Computed values

N at the [1-210](10-13) STGB in hcp Ru (tilt axis [1-210], boundary plane (10-13)), one solute atom per 0.67 nm² by DFT (r2SCAN) (remark: not checked against measurements; the host has moments that may be an artifact) -> free-surface segregation energy, ΔE_seg^FS, relative to interstitial solute in bulk Ru, for the lowest-energy site on either fracture surface (negative = segregation favored) -2.63 eV